First-principles data

With PBEsol, we obtain for a thin (100)-oriented layer of Ti2PtNi2 intermetallic (approximately 10 Å thick, indexed in the ordered unit cell, with Fe on the outermost Ni sites) a computed band gap Eg of 0.00 eV.
With HSEsol, we obtain for a freestanding sheet of Hf3S4Se2 [P31m] (layer number N = 1) a computed band gap Eg of 1.65 eV.
Calculations on the (100) surface of LaNb2Al4 intermetallic [I4/mmm] (7.0 Å thick layer) with PBEsol yield a computed band gap Eg of 0.00 eV.
Calculations on rock-salt scandium monoselenide [Fm-3m] with HISS yield a computed band gap Eg of 0.00 eV.
With HSE06, we obtain for the (010) surface of ZrGe (zirconium monogermanide) [Cmcm] (10.1 Å thick layer) a computed band gap Eg of 0.00 eV. Experiment gives bulk ZrGe (Pnma) a band gap of 0 eV (metallic, no gap).
With mBEEF, we obtain for BaMgCu [P-62m] a computed band gap Eg of 0.00 eV.
Calculations on Zn3TeSe2 [I2_12_12_1] with mBJ yield a computed band gap Eg of 1.76 eV.
Calculations on a sheet of SnTeS4 [C2/m] (2 layers) with HSE12 yield a computed band gap Eg of 1.54 eV.
Calculations on the (10-10) surface of Pb2CdSTe2 [P-3m1] (11.3 Å thick layer) with HISS+SOC yield a computed band gap Eg of 0.85 eV.
With HSEsol, we obtain for the (10-10) surface of Ni2Cu3Al3 [P-62m] (5.6 Å film) a computed band gap Eg of 0.00 eV.
Calculations on the (010) surface of Sn6SSe5 [C2/m] (12.6 Å thick layer) with PBEsol yield a computed band gap Eg of 0.40 eV.
Calculations on a thin (001)-oriented layer of CaIrO3 (calcium iridate) (around 10 angstroms thick, outermost oxygen swapped out for selenium) with PBEsol yield a computed band gap Eg of 0.00 eV.
Calculations on the (100) surface of potassium silver vanadium oxide KAg2VO4 [I-42m] (14.5 Å thick layer) with HISS yield a computed band gap Eg of 3.37 eV.
Calculations on the (100) surface of Ag3SiTe4 [I-42m] (15.4 Å film) with HSE06 yield a computed band gap Eg of 0.00 eV.
Calculations on the yttrium zirconium boride YZrB4 [P6/mmm] with HSE06 yield a computed band gap Eg of 0.00 eV.
Calculations on a thin (110)-oriented layer of MgSc2Ir intermetallic (approximately 9 Å thick, indexed in the ordered unit cell, with Rh on the outermost Ir sites) with PBEsol yield a computed band gap Eg of 0.00 eV.